DFT results

Crystal  Theory  Remark  Activation energy from the adsorbed reactant [eV]
CHC(O)O* dissociation to CC(O)O* + H* at the (321) surface of molybdenum  RPBE//rev-vdW-DF2  -  0.45
CH3C(C)C(C)(CH3)O* dissociation into CH3C(C)C(CH3)O* and C* on Ru(0001)  rev-vdW-DF2  this method missed its lab check  0.77